crystal, space group, functional, result
Rb5NbO4F2, "Amm2, no. 38", DFT-r2SCAN, mean Bader basin volume V_Bader of Rb 26.7 Å^3; mean Bader basin volume V_Bader of Nb 12.3 Å^3; mean Bader basin volume V_Bader of O 20.4 Å^3; mean Bader basin volume V_Bader of F 18.7 Å^3
In2Ga3Sn, "C2/c, no. 15", DFT-r2SCAN, mean Bader basin volume V_Bader of In 24.0 Å^3; mean Bader basin volume V_Bader of Ga 20.4 Å^3; mean Bader basin volume V_Bader of Sn 26.9 Å^3
RbMgPO4, Pnma, DFT-r2SCAN, mean Bader basin volume V_Bader of Rb 28.6 Å^3; mean Bader basin volume V_Bader of Mg 5.1 Å^3; mean Bader basin volume V_Bader of P 2.8 Å^3; mean Bader basin volume V_Bader of O 19.3 Å^3
Ce2SF4, "R-3m, no. 166", r²SCAN+U, mean Bader basin volume V_Bader of Ce 17.3 Å^3; mean Bader basin volume V_Bader of S 28.5 Å^3; mean Bader basin volume V_Bader of F 11.8 Å^3
Y2Zn2Te, "P-6m2, no. 187", DFT-r2SCAN, mean Bader basin volume V_Bader of Y 17.2 Å^3; mean Bader basin volume V_Bader of Zn 22.8 Å^3; mean Bader basin volume V_Bader of Te 42.0 Å^3
AuRh2S4, "Fd-3m, no. 227", DFT-r2SCAN, mean Bader basin volume V_Bader of Au 23.6 Å^3; mean Bader basin volume V_Bader of Rh 14.0 Å^3; mean Bader basin volume V_Bader of S 18.7 Å^3
Ti4C2O, "C2/m, no. 12", DFT-r2SCAN, mean Bader basin volume V_Bader of Ti 10.8 Å^3; mean Bader basin volume V_Bader of C 12.7 Å^3; mean Bader basin volume V_Bader of O 10.9 Å^3
Y3PdAg, "P-1, no. 2", DFT-r2SCAN, mean Bader basin volume V_Bader of Y 19.8 Å^3; mean Bader basin volume V_Bader of Pd 33.0 Å^3; mean Bader basin volume V_Bader of Ag 34.9 Å^3
Sc3Hf4Zr, Pmm2, DFT-r2SCAN, mean Bader basin volume V_Bader of Sc 14.4 Å^3; mean Bader basin volume V_Bader of Hf 28.2 Å^3; mean Bader basin volume V_Bader of Zr 26.5 Å^3
Rb2Li2US4, "C2/m, no. 12", r²SCAN+rVV10, mean Bader basin volume V_Bader of Rb 27.8 Å^3; mean Bader basin volume V_Bader of Li 3.5 Å^3; mean Bader basin volume V_Bader of U 19.7 Å^3; mean Bader basin volume V_Bader of S 34.2 Å^3
C13H16Cl2N4O4S, "P-1, no. 2", r²SCAN+rVV10, mean Bader basin volume V_Bader of C 8.4 Å^3; mean Bader basin volume V_Bader of H 6.2 Å^3; mean Bader basin volume V_Bader of O 16.2 Å^3; mean Bader basin volume V_Bader of N 12.5 Å^3; mean Bader basin volume V_Bader of S 4.3 Å^3; mean Bader basin volume V_Bader of Cl 30.7 Å^3
ScCoSb, P-62m, DFT-r2SCAN, mean Bader basin volume V_Bader of Sc 11.4 Å^3; mean Bader basin volume V_Bader of Co 15.7 Å^3; mean Bader basin volume V_Bader of Sb 26.7 Å^3
Na3Fe2S4, "Pnma, no. 62", DFT-r2SCAN, mean Bader basin volume V_Bader of Na 9.8 Å^3; mean Bader basin volume V_Bader of Fe 12.0 Å^3; mean Bader basin volume V_Bader of S 33.3 Å^3
Mg2AgGa2Al2, "C2/m, no. 12", DFT-r2SCAN, mean Bader basin volume V_Bader of Mg 7.6 Å^3; mean Bader basin volume V_Bader of Ag 31.6 Å^3; mean Bader basin volume V_Bader of Ga 27.7 Å^3; mean Bader basin volume V_Bader of Al 16.1 Å^3
Sc2Fe5SiB2, Pbam, DFT-r2SCAN, mean Bader basin volume V_Bader of Sc 9.6 Å^3; mean Bader basin volume V_Bader of Fe 12.2 Å^3; mean Bader basin volume V_Bader of Si 14.3 Å^3; mean Bader basin volume V_Bader of B 9.6 Å^3
NaAg2TaS4, "I-42m, no. 121", r²SCAN+rVV10, mean Bader basin volume V_Bader of Na 10.3 Å^3; mean Bader basin volume V_Bader of Ag 22.5 Å^3; mean Bader basin volume V_Bader of Ta 14.8 Å^3; mean Bader basin volume V_Bader of S 30.8 Å^3
C12H11Cl3N3Ru, "P-1, no. 2", r²SCAN+rVV10, mean Bader basin volume V_Bader of Ru 12.5 Å^3; mean Bader basin volume V_Bader of C 10.4 Å^3; mean Bader basin volume V_Bader of N 13.4 Å^3; mean Bader basin volume V_Bader of H 6.1 Å^3; mean Bader basin volume V_Bader of Cl 31.5 Å^3
Y2ScP3, "I4/mmm, no. 139", DFT-r2SCAN, mean Bader basin volume V_Bader of Y 14.6 Å^3; mean Bader basin volume V_Bader of Sc 11.4 Å^3; mean Bader basin volume V_Bader of P 29.8 Å^3
RbGdHgSe3, Cmcm, r²SCAN+rVV10, mean Bader basin volume V_Bader of Rb 28.1 Å^3; mean Bader basin volume V_Bader of Gd 17.4 Å^3; mean Bader basin volume V_Bader of Hg 24.1 Å^3; mean Bader basin volume V_Bader of Se 35.9 Å^3
SrPtBr4, I-4m2, r²SCAN+rVV10, mean Bader basin volume V_Bader of Sr 19.3 Å^3; mean Bader basin volume V_Bader of Pt 27.4 Å^3; mean Bader basin volume V_Bader of Br 35.5 Å^3
Y6Rh5Zn, "Immm, no. 71", DFT-r2SCAN, mean Bader basin volume V_Bader of Y 15.0 Å^3; mean Bader basin volume V_Bader of Rh 26.4 Å^3; mean Bader basin volume V_Bader of Zn 22.1 Å^3
CsAg2Sc3Se6, "C2/m, no. 12", r²SCAN+rVV10, mean Bader basin volume V_Bader of Cs 38.8 Å^3; mean Bader basin volume V_Bader of Ag 20.8 Å^3; mean Bader basin volume V_Bader of Sc 10.6 Å^3; mean Bader basin volume V_Bader of Se 32.6 Å^3
CaLa2Au6, "P6/mmm, no. 191", DFT-r2SCAN, mean Bader basin volume V_Bader of Ca 14.2 Å^3; mean Bader basin volume V_Bader of La 21.4 Å^3; mean Bader basin volume V_Bader of Au 26.3 Å^3
NaCaNbO4, "Cmcm, no. 63", DFT-r2SCAN, mean Bader basin volume V_Bader of Na 9.0 Å^3; mean Bader basin volume V_Bader of Ca 12.1 Å^3; mean Bader basin volume V_Bader of Nb 11.8 Å^3; mean Bader basin volume V_Bader of O 18.1 Å^3